DFT results

DFT (r2SCAN) gives tetragonal Ti8CoAu3 [P4/mmm] a Drude plasma energy ħΩ_p of 3.11 eV, an rms electron group velocity at EF of 3.57 ×10⁵ m/s, a ρ0 × λ of 19.7 ×10⁻¹⁶ Ω m², a minimum plasma energy ħω_p of 1.64 eV, a max. plasma freq. of 3.63 eV and an electrical resistivity times electron mean free path (ρ·λ) for transport along the best axis of 14.5 ×10⁻¹⁶ Ω m².
r2SCAN+rVV10 gives triclinic C15H16INORu [P-1] a ⟨q_Bader⟩(N) of -1.29 e, a ⟨q_Bader⟩(H) of 0.06 e, a ⟨q_Bader⟩(Ru) of 0.83 e, a ⟨q_Bader⟩(C) of 0.08 e, a ⟨q_Bader⟩(O) of -1.23 e and a ⟨q_Bader⟩(I) of -0.48 e.
DFT (r2SCAN) predicts that orthorhombic Ag5ZnAl2 [Pbam] has an atomic volume of 16.2 A^3/atom.
DFT (r2SCAN) gives hexagonal TaRuP [P-62m] a calculated band-gap energy of 0.00 eV.
r2SCAN+U predicts that orthorhombic MnSb4O6Cl2 [P212121] has an electron effective mass mn* (density of states) of 1.5 mₑ, an effective DOS Nc (T = 300 K) of 4.6e+19 cm⁻³, a splitting between the lowest CB and the next like-spin CB of 0.00 eV, a spin splitting between the conduction band edges of 0.01 eV, a mh of 19 mₑ and a m*_DOS,h of 5.6 mₑ.
r2SCAN+rVV10 shifted to the HSE06 gap gives Tl3AgS2 [C2/m] a calculated energy difference ΔE (absorption onset minus band gap) of 0.47 eV, a direct absorption onset at α = 10 μm⁻¹ of 1.94 eV, an α_dir(589 nm) of 13 per μm and an ideal solar cell efficiency η (thickness L = 0.5 μm, direct absorption) of 19.4 %.
DFT (r2SCAN) gives orthorhombic BaCuCrS3 [Cmcm] an average atomic basin volume of barium from Bader analysis of 24.8 Å^3, an average atomic basin volume of copper from Bader analysis of 11.7 Å^3, an average atomic basin volume of chromium from Bader analysis of 10.4 Å^3 and an average atomic basin volume of sulfur from Bader analysis of 24.4 Å^3.
DFT (r2SCAN) gives CoIrAl2 [P4/mmm] a reflectance (λ = 450 nm) of 40 %, a reflectance (λ = 550 nm) of 44 %, a reflectance (λ = 633 nm) of 48 % and a reflectance (λ = 650 nm) of 48 %.
DFT (r2SCAN) predicts that BiF4 [I41/amd] has an αs (opaque sample) of 74 %, a visible light transmittance of a 10 nm film of 94 %, a hyperbolic bandwidth of 0.41 eV and an average imaginary part of the interband relative permittivity (800–2500 nm) of 4.4.
DFT (r2SCAN) predicts that A-type Lu2O3 [P-3m1] has an incompressibility of 166 GPa. Measurements on Lu2O3 (Mn2O3 type, Ia-3) find a bulk modulus of 138.96 GPa (polycrystal, 293 K, isothermal, 96% dense, resonance).
DFT (r2SCAN) gives orthorhombic V3C [Pnma] an average atomic basin volume of vanadium from Bader analysis of 10.9 Å^3 and an average atomic basin volume of carbon from Bader analysis of 10.9 Å^3.
DFT (r2SCAN) predicts that cubic TaFe4Co [F-43m] has a reflectance (λ = 450 nm) of 51 %, a reflectance (λ = 550 nm) of 62 %, a reflectance (λ = 633 nm) of 59 % and a reflectance (λ = 650 nm) of 60 %.
DFT (r2SCAN) gives ScZrGe2 [Amm2] a Drude plasma energy ħΩ_p of 3.31 eV, an rms electron group velocity at EF of 4.69 ×10⁵ m/s, a ρ0 × λ of 21.6 ×10⁻¹⁶ Ω m², a minimum plasma energy ħω_p of 2.23 eV, a max. plasma freq. of 4.42 eV and an electrical resistivity times electron mean free path (ρ·λ) for transport along the best axis of 12.1 ×10⁻¹⁶ Ω m².
DFT (r2SCAN) gives monoclinic Ag3RhCl6 [P21/c] a hole band mass in a direction inclined at 5° to [001] of 1.5 mₑ, a hole effective mass along b of 1.8 mₑ and an effective hole mass along a direction tilted 5° from the normal to the b–c plane of 3.4 mₑ.
DFT (r2SCAN) predicts that ScSb2 [Pnma] has a ⟨q_Bader⟩(Sc) of 1.51 e and a ⟨q_Bader⟩(Sb) of -0.76 e.
DFT (r2SCAN) gives tetragonal BaYGa [P4/nmm] an absorptive part of the interband relative permittivity at 3 eV of 9.8 and an absorptive part of the interband relative permittivity at 5 eV of 4.8.
DFT (r2SCAN) predicts that tetragonal LaGa4 [I4/mmm] has an absorptive part of the interband relative permittivity at 3 eV of 19 and an absorptive part of the interband relative permittivity at 5 eV of 5.9.
DFT (r2SCAN) gives trigonal CaLa3Al8 [P3m1] a N(EF) of 0.55 per eV per atom.
DFT (r2SCAN) predicts that cubic Sr11Ga4Sn3 [Fm-3m] has a N(EF) of 0.41 per eV per atom.
r2SCAN+rVV10 shifted to the HSE06 gap predicts that orthorhombic BaGdAgTe2Se [Cmcm] has a long-wavelength index of refraction of 2.77, an ε∞ of 7.70, a real refractive index (589 nm) of 3.10, a Δn(λ → ∞) of 0.068, a 589 nm birefringence of 0.072 and a direct absorption onset at α = 1 μm⁻¹ of 1.86 eV.
DFT (r2SCAN) gives tetragonal Li2Mg2PdAuGa2 [P-4m2] a ρλ figure of merit along the worst transport axis of 11.9 ×10⁻¹⁶ Ω m².
DFT (r2SCAN) gives monoclinic Ca2CuAuN [P21/m] a ⟨q_Bader⟩(Ca) of 1.44 e, a ⟨q_Bader⟩(Cu) of 0.04 e, a ⟨q_Bader⟩(Au) of -1.16 e and a ⟨q_Bader⟩(N) of -1.76 e.
DFT (r2SCAN) gives tetragonal MgZr2Ru5Si2 [P4/mbm] a η of the EFG at Si of 0.06.
DFT (r2SCAN) predicts that orthorhombic Cr5Rh6Si [Immm] has a per-atom electron population of the occupied Cr(3d) states of 4.9, a centroid of the occupied Cr 3d PDOS (EF = 0) of -2.03 eV, a per-atom electron population of the occupied Rh(4d) states of 8.3, a centroid of the occupied Rh 4d PDOS (EF = 0) of -2.99 eV, a per-atom electron population of the occupied Si(3p) states of 2.8 and a centroid of the occupied Si 3p PDOS (EF = 0) of -4.59 eV.